Calculations on the single Shockley stacking fault (3,1) on (0001) in SiC (space group No. 186) (4H polytype, Zhdanov notation read towards the Si face, 3% tensile strain normal to the plane, work against the constant normal stress included) with HSE06 on r2SCAN geometries yield a potential energy offset for electrons across the fault, cation-face side minus anion-face side of -0.004 eV.